Calculated properties

According to r2SCAN with the coupling to phonons, PbZr2O2 (I4/mmm) has a linear specific heat coefficient at the r2SCAN level of 9.72 mJ/(mol K²).
At the r2SCAN with the coupling to phonons level, Pd7La3Ge4 (C2/m) shows a linear specific heat coefficient at the r2SCAN level of 23.52 mJ/(mol K²).